Crystal, Space group, Method, Remark, Result
La5Y3O12, #199, HSE06, -, computed E_gap with SO coupling 5.14 eV; energy relative to the most stable decomposition products 20 meV per atom
(NH4)8(ClO4)(IO4)7, C2, HSE06+D3, -, computed E_gap with SO coupling 4.10 eV; volumetric mass density 2.98 g/cm3; energy relative to the most stable decomposition products 352 meV per atom
TlAg16Al7B8Se32, #81, HSEsol, -, computed E_gap with SO coupling 1.93 eV; volumetric mass density 5.73 g/cm3; energy relative to the most stable decomposition products 21 meV per atom
PbY8Sc7O16(O2)8, #6, HSE06, -, computed E_gap with SO coupling 1.96 eV
K8Sr8PbSn7HCl38F, #1, HSE06, -, computed E_gap with SO coupling 3.52 eV
ordered CuSiAsSe0.25S0.75, #6, HSE06, -, computed E_gap with SO coupling 1.17 eV
Gd12CuIn3O24, R-3, HSE06, -, computed E_gap with SO coupling 2.83 eV
Mg23RuW8O48, #1, r2SCANh, -, computed E_gap with SO coupling 1.71 eV; volumetric mass density 5.94 g/cm3; energy relative to the most stable decomposition products 75 meV per atom
Li18CaMg2Hf6Zr6N24, P-3m1, HSE06, -, computed E_gap with SO coupling 2.09 eV
Mg8Zn3GaSe12, Cm, HSEsol, -, computed E_gap with SO coupling 1.07 eV
PbHf3Si4O16, #115, HSE06, -, computed E_gap with SO coupling 3.56 eV
IrIn8Ga24P31, R3m, r2SCANh, -, computed E_gap with SO coupling 1.78 eV; volumetric mass density 4.52 g/cm3; energy relative to the most stable decomposition products 71 meV per atom
PdSc15O16(SeO3)8, P1, HSE06, -, computed E_gap with SO coupling 2.77 eV
TlAg6Sc5(SeO4)12, #12, HSE06, -, computed E_gap with SO coupling 2.76 eV
Al7GeW12O48, P1, HSE06, -, computed E_gap with SO coupling 2.88 eV
ordered LiGa0.5Al0.5Si2As4, #81, HSE06, -, computed E_gap with SO coupling 1.37 eV
SrIn2(P2S6)2, #3, HSE06, -, computed E_gap with SO coupling 2.74 eV
ordered In0.25Ga0.75Sb0.75As0.25, #31, HSE06, -, computed E_gap with SO coupling 0.28 eV; energy relative to the most stable decomposition products 37 meV per atom
ordered Hg17.5Cd0.5O19, #1, HSE06, -, computed E_gap with SO coupling 2.30 eV; energy relative to the most stable decomposition products 37 meV per atom
NaRu11O44(BrO3), #1, HSE06, -, computed E_gap with SO coupling 1.20 eV
Li2Tl3AgIn6Se12, #8, HSE06, -, computed E_gap with SO coupling 1.04 eV
Li2Y2ScAlP2N8, P-4, PBE0, -, computed E_gap with SO coupling 4.62 eV; volumetric mass density 3.90 g/cm3; energy relative to the most stable decomposition products 130 meV per atom
Dy10TiSi9O34, #8, HSE06, 4f levels left out, computed E_gap with SO coupling 3.83 eV
Ga15Si2N15, R3m, HSE06, -, computed E_gap with SO coupling 1.56 eV
Li3Pr4ScMo8O32, #5, r2SCANh, 4f levels left out, computed E_gap with SO coupling 1.49 eV
ordered Ba2Mg0.5Zn0.5TeO6, #166, HSE06, -, computed E_gap with SO coupling 3.27 eV
Mg7NiMo16O32, Cmm2, r2SCAN+U, -, computed E_gap with SO coupling 2.09 eV
Zn8AuSb16F63, #8, HSE06, -, computed E_gap with SO coupling 2.99 eV
In4Al4SbAs7, P2, HSE06, -, computed E_gap with SO coupling 1.26 eV
LiZn4AuSi4F30, P1, HSE06, -, computed E_gap with SO coupling 3.64 eV
Ca16Hf15TeO48, #1, HSE06, -, computed E_gap with SO coupling 5.17 eV
Ba16CuAl6TaSb8S40, #1, HSEsol, -, computed E_gap with SO coupling 1.85 eV; volumetric mass density 4.26 g/cm3; energy relative to the most stable decomposition products 14 meV per atom